First-principles data

Crystal	Space group	Case	Theory	Remark	Result
tetragonal ZrAu2Ga intermetallic	#139	-	DFT-PBEsol	-	energy of formation -0.49 eV/atom
tetragonal YZrIn intermetallic	#107	-	hybrid DFT (HSE06)	-	volume 25.6 Å³/atom
trigonal Ga2AlBP4	#156	+3% biaxial strain parallel to (10-10), zero out-of-plane strain	PET-MAD-S 1.6 (machine-learned potential)	without LO-TO splitting	top optical phonon 651 cm-1
cubic CaYCuAg intermetallic	#216	-	TPSS	-	volume 22.5 Å³/atom